PBEsol predicts that B2 C1 Pt2 Y1 (I4/mmm) (-2% strain applied along the [001] axis) has a density of states N(E) averaged over approximately EF ± 0.2 eV of 0.358 states/eV per atom, an E(ε) − E(0) of 4.957 meV/atom and an applied uniaxial stress (σ > 0 for tension) of -5.969 GPa.

r2SCAN+D3(BJ) gives Se3 Sn4 Ta4 Te1 (I4mm) ((001) biaxial strain, ε = -2%) a cell length a of 5.238 Å, a c of 19.51 Å, a calculated density of 9.697 g/cm^3, a ⟨dNN⟩ of 2.794 Å, a minimum first-shell distance around Ta of 2.728 Å and a longest Ta–X distance (X = first-shell neighbor) of 3.149 Å.

r2SCAN predicts that As4 Mo1 Nb2 Ta1 (Pmm2) has a cell volume per atom of 17 Å³ per atom.

PBEsol gives Cu1 N1 S1 Si1 (R3m) a density of states N(E) averaged over approximately EF ± 0.2 eV of 0.150 states/eV per atom.

PET-OMat-S (machine-learned potential) gives Li1 Nb1 Ru1 Si1 (F-43m) a G_Hill of 93.64 GPa, a VRH-averaged elastic modulus E of 238.4 GPa, a c11 of 258.2 GPa, a c12 of 133.3 GPa, a c44 of 122.9 GPa and a ν (Hill average) of 0.273.

r2SCAN predicts that Mn1 Pb4 Se2 Te3 (I4mm) ((001) biaxial strain, ε = -2.4%) (remark: not the ground state) has a magnetization M of 0.5 μB per atom.

HSE06 gives Ni4 Pd1 Pt3 (Pmm2) (remark: doubtful) a ΔHf of -0.2 eV per atom.

MACE-MPA-0 (machine-learned potential) predicts that zinc-blende TaC has a ΔHf of -0.1 eV per atom. As measured, TaC (Fm-3m) has a formation enthalpy of -35 kcal/mol (298 K).

WC gives Fe3 Pt1 (P4/mmm) (remark: doubtful: it includes the strain energy of another functional's geometry) a total energy with respect to the P2/m structure of -24.06 meV/atom.

r2SCAN gives Al4 Au1 Ge2 Sc2 (I4/mmm) a calculated bandgap energy of 0.0 eV.

HSE06 gives Ni1 Pt2 Sc1 (I4/mmm) (remark: doubtful) a cell volume per atom of 15 Å³ per atom.

HSE06+D3 predicts that Ge2 Hf1 S1 Se5 (Cm) has a cell volume per atom of 24 Å³ per atom.